Calculated properties

* CoRhTa (space group P6$_{3}$/mmc): MACE-MPA-0 (machine-learned potential) lowest optical phonon at the zone centre (negative if imaginary) 82.53 cm⁻¹
* TiSSe (space group Pmn2$_{1}$): rVV10 (remark: without LO-TO splitting) highest zone-center phonon frequency 344 cm-1
* Pd$_{2}$V$_{3}$ (space group I4/mmm): HSE12s density of states within about 0.2 eV of the Fermi level 0.630 states/eV per atom
* InAgCu$_{4}$ (space group Cmmm): hybrid DFT (HSE06) calculated band gap 0.00 eV
* Al$_{9}$Ti$_{2}$Y (space group P$\bar{3}$m1): PET-OMAD-S (machine-learned potential) bulk modulus 90 GPa
* SnGaRh$_{6}$Ca$_{2}$Ge$_{2}$ (space group P$\bar{6}$m2): optB88-vdW (remark: doubtful: it includes the strain energy of another functional's geometry) formation energy -0.44 eV/atom
* MnRb$_{2}$I$_{5}$Br (space group I4mm): DFT (PBEsol) (remark: without LO-TO splitting) highest zone-center phonon frequency 242 cm-1
* Be$_{3}$MgS$_{2}$Te$_{2}$ (space group Amm2): DFT (PBEsol) bulk modulus 60 GPa